First-principles data

monoclinic ordered Ba0.2Ca0.8Te (C2/m) was studied in r2SCAN+rVV10, where its square root of the per-axis mean-square displacement (MSD) of Ba at 298 K equals 0.104 Å, its square root of the per-axis mean-square displacement (MSD) of Ca at 298 K equals 0.112 Å and its square root of the per-axis mean-square displacement (MSD) of Te at 298 K equals 0.103 Å.

Electrons in SrMgSi (Pnma) was studied in HSE06+SOC, where its peak thermoelectric power factor per relaxation time at room temperature for a thermopower magnitude of 100 μV/K or more equals 4.8 ×10¹⁰ W/(m K² s) and its peak thermoelectric power factor per relaxation time at 600 K for a thermopower magnitude of 100 μV/K or more equals 36 ×10¹⁰ W/(m K² s).

Electrons in the conduction band of monoclinic MgSrBaSi2O7 (P21) was studied in HSE06+SOC, where its maximum PF/τ at room temperature equals 2.8 ×10¹⁰ W/(m K² s), its maximum PF/τ at 600 K equals 7.7 ×10¹⁰ W/(m K² s) and its maximum PF/τ at 900 K equals 14 ×10¹⁰ W/(m K² s).

monoclinic Al2Te5 (C2/m) was studied in HSE06+SOC, where its S (undoped, highest-σ direction, 900 K) equals -200 uV/K, its intrinsic thermopower along the second most conductive direction at 900 K equals -87 uV/K and its Seebeck coefficient α without doping (third most conductive axis, T = 900 K) equals -142 uV/K.

tetragonal NiK2F4 (I4/mmm) (at 300 K) was studied in r2SCAN+U, where its lattice thermal conductivity along the a axis within a single 100 nm grain equals 2.7 W/m-K, its lattice thermal conductivity along the b axis within a single 100 nm grain equals 2.7 W/m-K and its κ_L along c in a single 100 nm grain equals 1.4 W/m-K.

cubic Ti3Zn2O8 was studied in DFT (r2SCAN), where its wavenumber ν̃ of the most intense IR line equals 525 1/cm, its IR intensity of the most intense mode equals 3833 km/mol, its infrared intensity sum equals 15694 km/mol and its frequency of the highest polar LO mode equals 790 1/cm.

Electrons in the conduction band of vacancy-ordered double perovskite PdRb2Br6 was studied in r2SCAN+SOC (remark: The undoped crystal's own electrons and holes change the coefficient by 10 μV/K or more up to 10¹⁸ per cm³ at 600 K and up to 10¹⁹ at 900 K, and the second set's often at heavier doping and lower temperature too. Those values hang on the gap, and on giving electrons and holes the same relaxation time. r2SCAN usually makes a gap too narrow. HSE06 gives these bands a gap of 1.22 eV), where its absolute Seebeck coefficient S(T = 300 K) at doping level N = 1e+18 cm⁻³ equals -484 uV/K, its absolute Seebeck coefficient S(T = 300 K) at doping level N = 1e+19 cm⁻³ equals -289 uV/K, its absolute Seebeck coefficient S(T = 300 K) at doping level N = 1e+20 cm⁻³ equals -118 uV/K and its absolute Seebeck coefficient S(T = 300 K) at doping level N = 1e+21 cm⁻³ equals -30 uV/K.

Electrons in the conduction band of rhombohedral YKTe2 (R-3m) was studied in r2SCAN+SOC, where its absolute Seebeck coefficient S(T = 600 K) at doping level N = 1e+18 cm⁻³ equals -630 uV/K, its absolute Seebeck coefficient S(T = 600 K) at doping level N = 1e+19 cm⁻³ equals -432 uV/K, its absolute Seebeck coefficient S(T = 600 K) at doping level N = 1e+20 cm⁻³ equals -240 uV/K and its absolute Seebeck coefficient S(T = 600 K) at doping level N = 1e+21 cm⁻³ equals -87 uV/K.

triclinic Fe(C4H4N8)(SCN)2·2H2O (P-1) was studied in HSE06+SOC (remark: The electrons are so heavy that they may hop rather than move in bands, which the calculation assumes), where its 900 K intrinsic carrier concentration equals 1.9e+16 per cm³.

Within r2SCAN+U, orthorhombic Mn2YO5 (Pbam) (at 600 K) is found to have a lattice thermal conductivity κ_L of 5.3 W/m-K, a lattice thermal conductivity without isotope scattering of 5.3 W/m-K, a phonon thermal conductivity for a grain size of 100 nm of 4.0 W/m-K, a phononic thermal diffusivity of 1.5 mm²/s, a ρc_v of 3.47 MJ/(m³ K) and a heat-capacity-weighted phonon–phonon linewidth in per cent of frequency of 2.3.

orthorhombic Sc2Ba2O5 (Ima2) (at 300 K) was studied in DFT (r2SCAN), where its frequency at which the normalised accumulated lattice thermal conductivity reaches 50% equals 45 1/cm and its frequency at which the normalised accumulated lattice thermal conductivity reaches 90% equals 288 1/cm.

Within r2SCAN+SOC, p-type transport in orthorhombic Y2GeO5 (Pnma) is found to have a maximum PF/τ at room temperature of 25 ×10¹⁰ W/(m K² s), a maximum PF/τ at 600 K of 32 ×10¹⁰ W/(m K² s) and a maximum PF/τ at 900 K of 33 ×10¹⁰ W/(m K² s).

Within r2SCAN+rVV10, cubic CeP (Fm-3m) is found to have a theoretical bandgap energy of 0.00 eV.

Within r2SCAN+rVV10, rhombohedral PaOI2 (R3m) (at 600 K) is found to have a median v_g of heat-carrying phonons along the κ_max direction of 1.7 km/s and a median lifetime of heat-carrying phonons along the direction of highest thermal conductivity of 6.1 ps.

GaP3O9 (Cc) was studied in DFT (r2SCAN) (remark: without LO-TO splitting), where its ω_max(Γ) equals 1341 1/cm.

Within PBEsol+SOC, tetragonal Zr2Sb (I4/mmm) is found to have a maximum phonon energy of 32 meV.

AgZnGaS3 (Cm) was studied in DFT (r2SCAN), where its refractive index for light polarized along the b axis equals 2.425, its refractive index for light polarized at θ = 55° from z and φ = 0° from x equals 2.464 and its refractive index for light polarized at θ = 35° from z and φ = 180° from x equals 2.482.

2H-GaCuO2 was studied in DFT (r2SCAN), where its hole Fröhlich polaron binding energy equals 176 meV and its large-polaron binding energy for electrons equals 54 meV.

Electrons in SrP3 (C2/m) was studied in HSE06+SOC, where its absolute Seebeck coefficient S(T = 900 K) at doping level N = 1e+18 cm⁻³ equals -534 uV/K, its absolute Seebeck coefficient S(T = 900 K) at doping level N = 1e+19 cm⁻³ equals -417 uV/K, its absolute Seebeck coefficient S(T = 900 K) at doping level N = 1e+20 cm⁻³ equals -230 uV/K and its absolute Seebeck coefficient S(T = 900 K) at doping level N = 1e+21 cm⁻³ equals -77 uV/K.

Within r2SCAN+U, orthorhombic VCs2F6 (Cmcm) is found to have a phonon free energy F_ph(50 K) of 42 meV atom⁻¹, a phonon free energy F_ph(100 K) of 37 meV atom⁻¹, a phonon free energy F_ph(200 K) of 17 meV atom⁻¹, a phonon free energy F_ph(298 K) of -13 meV atom⁻¹, a phonon free energy F_ph(600 K) of -144 meV atom⁻¹ and a phonon free energy F_ph(1000 K) of -375 meV atom⁻¹.

P-type transport in orthorhombic C2H6KN4O4P (Fdd2) was studied in r2SCAN+SOC (remark: The holes are so heavy that they may hop rather than move in bands, which the calculation assumes), where its maximum PF/τ at room temperature equals 4.8 ×10¹⁰ W/(m K² s), its maximum PF/τ at 600 K equals 3.7 ×10¹⁰ W/(m K² s) and its maximum PF/τ at 900 K equals 3.5 ×10¹⁰ W/(m K² s).

tetragonal Ga5CuSe8 (P-42m) was studied in DFT (r2SCAN), where its square root of the per-axis mean-square displacement (MSD) of Cu at 298 K equals 0.132 Å, its square root of the per-axis mean-square displacement (MSD) of Ga at 298 K equals 0.101 Å and its square root of the per-axis mean-square displacement (MSD) of Se at 298 K equals 0.100 Å.

Within r2SCAN+rVV10, spinel MgEr2Se4 (at 300 K) is found to have a cubic-to-harmonic force ratio in percent at classical thermal displacements of 20, a 4ph percentage of the scattering rate of heat-carrying modes of 11 and a percentage contribution of tunneling to thermal conductivity of 4.

monoclinic Th2PbRb2Te6 (C2/m) was studied in r2SCAN+rVV10, where its phonon cut-off frequency ν_max equals 158 1/cm, its maximum ω_LO(Γ) equals 158 1/cm, its average phonon frequency equals 83 1/cm, its Debye temperature θ_D from the average phonon frequency equals 160 K, its widest phononic band gap equals 0 1/cm and its ZPE equals 15.5 meV atom⁻¹.